Computed values

- NbOI₂-type TiOCl₂ monolayer, row-wise antipolar order (alternate rows of unit cells flipped), polar-phase lattice constants: r2SCAN+rVV10 (remark: not checked against measurements) energy difference ΔE (this structure minus the polar one) -1.6 meV per 8-atom cell
- NbOI₂-type TaOI₂ monolayer, undistorted form, lattice and atoms fully relaxed: r2SCAN+rVV10 (remark: not checked against measurements; it has no polar well) energy difference ΔE (this structure minus the polar one) 0.0 meV per 8-atom cell